Computed values

The (101) face of FePd6Au intermetallic (I41/amd) was studied in r²SCAN, where its work function φ equals 4.90 eV.
Fe2LaSiC (Cmcm) was studied in r²SCAN, where its net magnetic moment μ equals 0.00 μB/atom.
BiB4N4 (R-3m) was studied in r²SCAN+rVV10, where its net magnetic moment μ equals 0.00 μB/atom.
Within r²SCAN, hafnium titanium nitride (Hf2TiN4) (Fd-3m) is found to have a V/N of 12.5 Å³ per atom.